crystal; space group; case; functional; log10 of the Na tracer diffusion coefficient (or its upper bound) at 600 K with 2% Na vacancies, from MD with a DFT-corrected potential [cm²/s]; base-10 logarithm of the partial ionic conductivity of sodium at 600 K with 2% of Na sites unoccupied (value or upper bound) [log₁₀ of S/cm]; Na diffusion activation energy E_a (2% of Na sites vacant, MD with a DFT-corrected MLIP) [eV]
NaMgAlF6; Imma; element: Na, temperature: 600, vacancies: 2; PET-MAD corrected by r2SCAN, by classical dynamics; -5.86; -1.06; 0.40